Calculated properties

We ran PBE on VNbTa2O10 (Pm, #6) (-0.75% axial strain in the [001] direction) and found that its V/N is 13.7 Å³ per atom.
We ran PBE on L12 FeNi3 (Pm-3m) and found that its bulk modulus is 194 GPa.
As measured, Co2Si (Pnma) at ambient pressure has a band gap of 0 eV (metallic, no gap). When Co2Si (P63/mmc, #194) (at 10 GPa) is calculated with r2SCAN, the calculated band gap is 0.00 eV.
We ran r2SCAN on TiNbCN (P4/mmm) (remark: without LO-TO splitting) and found that its highest Γ-point phonon frequency is 581 cm-1.
We ran Stillinger-Weber (force field) on CdHgSTe (P3m1) (+2.4% uniaxial strain along [0001], other dimensions held) and found that its E(ε) − E(0) is 4.653 meV/atom and its uniaxial stress (+ tensile, − compressive) is 2.114 GPa.
We ran PET-MAD-S 1.6 (machine-learned potential) on GaAlSc2Sb4 (P4/mmm, #123) and found that its V/N is 25.1 Å³ per atom.
We ran SevenNet-0+D3(BJ) (machine-learned potential) on GaAlSe3 (Cm) and found that its V/N is 22.2 Å³ per atom.
When 6H-SiC (P63mc, #186) (ε_biax = +1.2% in the (11-20) plane) is calculated with PET-OMat-S (machine-learned potential), the E(ε) − E(0) is 4.833 meV/atom and the half-trace of the in-plane stress tensor (compression negative) is 6.084 GPa.